* C1 N1 Nb1 Zr1 (P4mm), superlattice with a 4 + 4 repeat: GGA-PBE enthalpy of formation -1.05 eV per atom
* B8 Mo1 W1 (Pmmn), superlattice with a 2 + 2 repeat: r²SCAN enthalpy of formation -0.15 eV per atom
* TiTaMo2 (C2/m): LDA+SOC (remark: doubtful: it includes the strain energy of another functional's geometry) enthalpy of formation -0.07 eV per atom
* Ge4 Ni1 Pd1 Pt2 (Pm), superlattice with a 1 + 1 repeat: LDA enthalpy of formation -0.41 eV per atom